PET-MAD-S 1.6+D3(BJ) (machine-learned potential) gives FITeZr in Pm, monoclinic a V/N of 25 Å³/atom.